N12-SX run on SnInY₂ (Amm2) finished: density of states within about 0.2 eV of the Fermi level = 0.508 states/eV per atom, mean Fermi velocity = 5.351 10⁵ m/s
LDA run on ZrCaP₂O₈ (P-3m1) finished: shear modulus (Hill average) = 48.47 GPa, Young's modulus (Hill average) = 125.1 GPa, elastic constant C11 = 203.4 GPa, elastic constant C12 = 96.09 GPa, elastic constant C13 = 48.32 GPa
HSEsol run on HfCu₂Rb₂S₄ (C222), +1.5% uniaxial strain along [001] finished: volume = 23.9 Å³/atom
r²SCAN run on Ga₃Hf (Fmmm) finished: density of states within about 0.4 eV of the Fermi level = 0.260 states/eV per atom
r²SCAN run on W₃Hf₂CN₄ (P3m1) finished: density = 14.98 g/cm³, mean distance to the nearest neighbour = 2.194 Å, lattice constant a = 2.947 Å, lattice constant c = 14.39 Å, mean distance from the Hf site to its 6 nearest neighbours = 2.290 Å
PBEsol+DMFT run on NbSrNO₂ (I4cm) finished: largest lasting moment of a d shell in the paramagnet = 0.000 μB, largest instantaneous moment of a d shell = 1.455 μB
vdW-DF3-opt2 run on rhombohedral Se (R-3), at 4 GPa finished: calculated band gap = 0.54 eV; vs measured: Se (rhombohedral (Se6 rings), R-3) at ambient pressure: band gap 1.9 eV
PET-OMAD-S (machine-learned potential) run on B₂AsP (Cm) finished: longitudinal speed of sound in a polycrystal = 8.595 km/s, transverse speed of sound in a polycrystal = 5.333 km/s, elastic Debye temperature = 752.7 K
LDA run on CdMn₃N (Pm-3m), on the lattice of Mn3ZnN finished: density of states within about 0.2 eV of the Fermi level = 1.040 states/eV per atom, spin polarisation near the Fermi level = -3.51 %, largest spin moment on one atom = 0.961 μB
r²SCAN run on CoNiCuAl3 (P3m1), +0.8% biaxial strain in the (11-20) plane finished: density of states within about 0.2 eV of the Fermi level = 0.393 states/eV per atom, Drude plasma energy (mean over directions) = 4.905 eV, resistivity times mean free path, ρλ (mean over directions) = 12.48 10⁻¹⁶ Ω m², energy relative to the unstrained cell = 1.626 meV/atom, mean in-plane stress, positive in tension = 2.638 GPa
PBEsol run on Cd₂Rh₃Nb (P4/mmm) finished: formation energy = -0.27 eV/atom
LDA run on TiNH (F-43m) finished: volume = 8.1 Å³/atom